Formula  Space group  Theory  Rigidity modulus [GPa]  Young's modulus (Y) [GPa]  Transverse contraction ratio  ρ_calc [g/cm^3]  Bulk modulus B [GPa]  AU
KPN₂  I4̄2d  DFT-r2SCAN  66.3  174  0.31  3.29  150  0.67
Ag₃GeS₄  I4̄2m  DFT-r2SCAN  13.5  37.9  0.40  4.87  62.6  1.4
Y₃Ru₂Cu  P4/mmm  DFT-r2SCAN  41.8  110  0.31  7.36  96.6  0.36
Zn(BF₄)F  C2/c  DFT-r2SCAN  19.4  48.7  0.25  3.40  24.9  3.1
orthorhombic yttrium indium oxide  -  DFT-r2SCAN  63.5  169  0.33  6.47  158  0.47
ScMgB₄  Immm  DFT-r2SCAN  169  383  0.14  3.17  173  0.40
C₁₈H₁₆CuNa₂O₁₆  P1̄  r2SCAN+rVV10  12.8  33.6  0.31  2.03  24.2  5.1
ScTiCu₄ZnAl  P4/mmm  DFT-r2SCAN  59.0  154  0.30  6.59  129  1.6